hafnium vanadium oxide (Hf3VO8) (C2/m) / PBEsol0 (remark: doubtful) / calculated widest gap near the Fermi level: 3.401 eV
Cu2HgSiS2Se2 (C2), neutral Si-on-Cu antisite defect, 32-atom supercell, referenced to the pure elements / PBEsol / formation energy: 2.2 eV